Computed values

restructured bare β-Si$_3$N$_4$(0001) surface, one impact of a neutral 25 eV Cl atom, projectile launched perpendicular to the surface, aimed to miss nitrogen 0.8 Å deep by 1.78 Å and silicon 1.9 Å deep by 0.46 Å, 0 K substrate, depths taken from the highest host atom, negative above it / r2SCAN molecular dynamics (remark: one trajectory, not a mean) / kinetic energy (KE) of the substrate atoms at a simulation time of 0.8 fs: 0.00 eV / kinetic energy (KE) of the substrate atoms at a simulation time of 6.1 fs: 0.01 eV / kinetic energy (KE) of the substrate atoms at a simulation time of 11.4 fs: 0.05 eV / kinetic energy (KE) of the substrate atoms at a simulation time of 16.8 fs: 0.21 eV / kinetic energy (KE) of the substrate atoms at a simulation time of 22.8 fs: 1.66 eV / kinetic energy (KE) of the substrate atoms at a simulation time of 25 fs: 4.74 eV
(2×1) dimer reconstruction of silicon (100) bearing one chemisorbed hydrogen atom on each dimer atom, reaction Si-H* + SiH3(NiPr2) → Si-NiPr2* + SiH4 (ligand's swap with surface hydrogen), computational cell spanning 1.18 nm^2 / r2SCAN+rVV10 / saddle-point distance R(Si···N) of the bond formed in the reaction: 1.92 angstrom / saddle-point distance R(Si···H) of the bond formed in the reaction: 1.63 angstrom / TS bond length of the scissile Si-H bond: 1.96 angstrom / TS bond length of the scissile Si-N bond: 2.02 angstrom
RuTi [Pm-3m], Mn migration by the vacancy mechanism, on Ru's site, paired with a vacancy of Ru / optB86b-vdW on r2SCAN geometries (remark: the same calculation in r2SCAN missed its lab check; an upper bound) / activation energy of diffusion at a fixed vacancy concentration: 4.08 eV
orthorhombic Hf$_{0.5}$Zr$_{0.5}$O$_2$ capacitor with TiN(111) electrodes and an excess of 5.6 oxygen atoms per nm², Zr atom (bonded to 8 O at 2.01 to 2.44 Å; bonded to the added O; 2.8 Å into the orthorhombic Hf0.5Zr0.5O2 from the electrode's outer plane that the polarization points away from) at interstitial O (1.5 Å into the orthorhombic Hf0.5Zr0.5O2 from the electrode's outer plane that the polarization points away from) in a stack / LAK ΔSCF on r2SCAN geometries (remark: atoms' shifts narrowly missed their lab check; one small model of the interface; the oxide has a head-to-head domain wall; includes a wider rearrangement of the stack; atoms move off their sites; a final state screened by an electron from the metal, up to 1 eV under the poorly screened one; the oxide's binding energies are probably too high) / Zr 3d BE shift vs. ZrF$_4$(g) (solid from E$_F$, gas from E$_{vac}$): -9.20 eV
amorphous phase of In-Ga-Zn-O with 3:1:1 cation stoichiometry, O atom (bonded to 2 In, 1 Ga and 1 Zn; 2.55 Å from the defect) at an O vacancy with one H 2.9 Å away (charge -1; as H on metal; the missing O was bonded to 2 In, 1 Ga and 1 Zn; the metals nearest to the vacant site are Ga at 1.4 Å, In at 2.0 Å, In at 2.2 Å, Zn at 2.4 Å and Ga at 3.2 Å) / r2SCAN (remark: such values missed their lab check; a learned potential made the glass; the structure isn't a minimum in HSE06; it may ionize in a larger cell; metals trap two of the electrons, and in HSE06 such forms are almost never as stable as charge +1) / NQCC C_Q for ¹⁷O: 2.45 MHz / η (EFG): 0.86
the reaction N2H4* + F* → NH2NH* + HF* on Rh(111) precovered with 9.9 F per nm², 1.01 nm² cell / harmonic transition-state theory on r2SCAN+rVV10//rev-vdW-DF2 (remark: the same calculation in rev-vdW-DF2 missed its lab check on clean surfaces' barriers; an adsorbed state may be short-lived; the slab's lower magnetic state isn't used) / log₁₀(k_−1/s⁻¹), reverse step, per site with θ = 1 for each reacting adsorbate, T = 300 °C: 5.9
cristobalite-like GeSe$_2$ [I-42d], copper replacing germanium / DD-RSH-CAM (remark: less sure for a partly filled d or f shell; this method missed its lab check) / charge-state transition level (+2/0) referenced to the VBM: 0.48 eV / charge-state transition level (+2/0) under the CBM: 2.37 eV / charge-state transition level (0/−2) referenced to the VBM: 1.31 eV / charge-state transition level (0/−2) under the CBM: 1.54 eV
aqueous [Cu(C2H4NO2)3]⁻, square pyramidal, doublet, ligand bound by 3 amine N and 2 carboxyl O; ligand, in any protonation state: glycinate / ωB97M-V/SMD//B3LYP-D4 with 12 explicit outer waters / total IAO charge on the outer water molecules: -0.53 e
amorphous SiO$_2$ capacitor with TiN(001) electrodes and 1.7 excess O atoms per nm², Ti atom (bonded to 5 N at 2.02 to 2.14 Å and 1 H at 2.08 Å; bonded to the added H; in the electrode's outer plane) at H on O's site (2.0 Å into the amorphous SiO2 from the electrode's outer plane) in a stack / r2SCAN (remark: one small model of the interface) / ground-state atoms-in-molecules (AIM) charge on Ti: 1.86 e
AlH3(N(CH3)3) adsorbed on Al/Ir-terminated IrAl(110) precovered with 2.9 CH2CHCH2 per nm², 1.02 nm² cell / rev-vdW-DF2 (remark: this method missed its lab check on clean surfaces; a bond is so stretched that an adsorbate may be little more than its pieces) / adsorbate binding energy (negative = attractive): -2.94 eV
cubic BN, potassium replacing boron / HSE06 (remark: not converged with the cell's size; the host's gap may be too narrow) / charge-state transition level (−1/−2) referenced to the VBM: 3.14 eV / charge-state transition level (−1/−2) under the CBM: 2.65 eV
O monovacancy near the interface of ZnO(11-20) capped with amorphous Al$_2$O$_3$, 0.6 Å from interface 2 on the ZnO side, at a site with 1 Al and 3 Zn nearest neighbours / TASK (remark: one site in one model; the same calculation in HSE06 missed its lab check) / defect effective U parameter centered on charge state +1: -0.70 eV